1. Y2Rh3In [P-3m1, No. 164]: r²SCAN phonon-limited resistivity at 300 K along the best direction in r2SCAN, with any correction for spin-orbit coupling 18.70 μΩ cm
2. GeAs4Se7 [P-3m1, No. 164]: rev-vdW-DF2 formation energy -0.1 eV per atom
3. SmNi4As2 [P4_2/mnm, No. 136]: r²SCAN phonon-limited resistivity at 300 K along the best direction 29.23 μΩ cm
4. YCu2 [Imma, No. 74]: r²SCAN London penetration depth without defects in r2SCAN, with any correction for spin-orbit coupling 56 nm, coherence length without defects in r2SCAN, with any correction for spin-orbit coupling 559 nm, product of λ and the phonons' mean square energy in r2SCAN, with any correction for spin-orbit coupling 88 meV², logarithmic mean energy of the phonons that couple 10.4 meV